amorphous SiO2 surface with 4.1 OH groups per nm², band of the antisymmetric C-H stretch of CH3 bonded to C (4 modes per cell) at the reacting site after the step O-H* + SiMe3(NEt2) → O-SiMe2(NEt2)* + CH4, 1.5 nm² cell by rev-vdW-DF2 (remark: not checked against measurements; one small patch, and a learned potential made the glass; the product may have lower forms) -> integrated IR absorption intensity per cell, polarised along the surface normal 9.8 km/mol
zinc-blende AlAs (F-43m), Ti on Al's site, in its lowest form at each charge by DD-r2SCAN (remark: not checked against measurements) -> relaxation volume of the defect with charge 0 5.9 Å³, lower bound over defect orientations of the formation energy change per unit tensile biaxial strain in the (001) plane, defect charge 0 -40 meV/%, (dE_f/dε_∥)_max over orientations, (001) biaxial strain, tension positive, q = 0 -11 meV/%, rate of change of the formation energy with uniaxial-stress tensile strain along [110], q = 0, lowest value over orientations -20 meV/%, rate of change of the formation energy with uniaxial-stress tensile strain along [110], q = 0, highest value over orientations -5 meV/%
Ru2Al3 (I4/mmm), diffusion of interstitial Ar, at the highest saddle for diffusion within the (001) plane, Ar next to 2 Ru and 3 Al by r2SCAN (remark: rough, from a coarse k-mesh) -> relaxation volume 28.7 Å³
reaction Ir(EtCp)(chd)* + O* → Ir(chd)* + cyclo[C(CH2CH3)(O)CHCHCHCH]* on Ir(111) precovered with 7.4 O per nm², 1.61 nm² cell, chd: 1,3-cyclohexadiene by RPBE//rev-vdW-DF2 (remark: includes a transfer of charge that depends on the cell, and is probably overstated; an adsorbed state may be short-lived; the path may rise further; only an estimate, as no saddle converged) -> barrier height from the separately adsorbed reactants 2.29 eV